First-principles data

Task: estimate the DFT (r2SCAN) result for monoclinic Ga₅GeBiAs₃ (space group Cm).
Answer: calculated density 5.82 g/cm³, energy above the lowest-energy combination of other phases 56 meV/atom, cohesive energy per atom 3.12 eV/atom and DOS at E_F 0.18 per eV per atom

Task: estimate the DFT (r2SCAN) result for orthorhombic WHf₃C₄ (space group Cmmm).
Answer: calculated density 13.49 g/cm³, energy above the lowest-energy combination of other phases 63 meV/atom, cohesive energy per atom 7.98 eV/atom and DOS at E_F 0.30 per eV per atom

Task: estimate the hybrid DFT (HSE06) result for orthorhombic Cu₇PbCa₈F₃₂ (space group Cmmm).
Answer: calculated density 4.13 g/cm³ and energy above the lowest-energy combination of other phases 22 meV/atom

Task: estimate the DFT (r2SCAN) result for Li4Ca3AlPN6 (space group Cm).
Answer: calculated density 2.81 g/cm³, energy above the lowest-energy combination of other phases 9 meV/atom and cohesive energy per atom 4.30 eV/atom

Task: estimate the DFT (r2SCAN) result for cubic Os₇Er₄Ge₆ (space group Im-3m).
Answer: calculated density 14.22 g/cm³, energy above the lowest-energy combination of other phases 15 meV/atom and DOS at E_F 0.88 per eV per atom

Q: What does r²SCAN+rVV10 give for NaSn2O3(OH)3 (space group Cm)?
A: The calculated density is 4.70 g/cm³, the energy above the lowest-energy combination of other phases is 44 meV/atom and the cohesive energy per atom is 4.29 eV/atom.

Q: What does r²SCAN+rVV10 give for monoclinic AlBiS₃ (space group C2/m)?
A: The calculated density is 4.52 g/cm³, the energy above the lowest-energy combination of other phases is 63 meV/atom and the cohesive energy per atom is 3.88 eV/atom.

Q: What does r²SCAN+rVV10 give for TlBO2 (space group R-3c)?
A: The calculated density is 6.81 g/cm³, the energy above the lowest-energy combination of other phases is 40 meV/atom and the cohesive energy per atom is 5.53 eV/atom.

Q: What does r²SCAN+U give for triclinic V₉HfO₂₅ (space group P-1)?
A: The calculated density is 3.89 g/cm³ and the energy above the lowest-energy combination of other phases is 59 meV/atom.

Q: What does DFT (r2SCAN) give for cubic Sc₃Te₄ (space group I-43m)?
A: The calculated density is 5.30 g/cm³, the energy above the lowest-energy combination of other phases is 48 meV/atom, the cohesive energy per atom is 4.43 eV/atom and the DOS at E_F is 0.50 per eV per atom.

Q: What does r²SCAN+rVV10 give for CaCd3Sb4O14 (space group R-3m)?
A: The calculated density is 6.64 g/cm³, the energy above the lowest-energy combination of other phases is 0 meV/atom and the cohesive energy per atom is 4.42 eV/atom.

Task: estimate the DFT (r2SCAN) result for Y3As2Se (space group Immm).
Answer: calculated density 5.62 g/cm³, energy above the lowest-energy combination of other phases -7 meV/atom, cohesive energy per atom 5.39 eV/atom and DOS at E_F 0.26 per eV per atom